Simulation summary

PW91 run on In2AlP2As (#156), (0001)-plane biaxial strain: +3% finished: calculated band gap = 0.44 eV
DFT (PBE) run on VCo2Ge (#225), in the unit cell of VCo2Si finished: density of states within about 0.2 eV of the Fermi level = 0.947 states/eV per atom, mean Fermi velocity = 1.819 10⁵ m/s, spin polarisation near the Fermi level = 48.37 %, largest spin moment on one atom = 1.023 μB
PET-OMAD-S (machine-learned potential) run on FeTeS (#14) finished: volume = 16.7 Å³/atom
PET-OMat-S (machine-learned potential) run on Ba2HfO4 (I4/mmm) finished: volume = 17.1 Å³/atom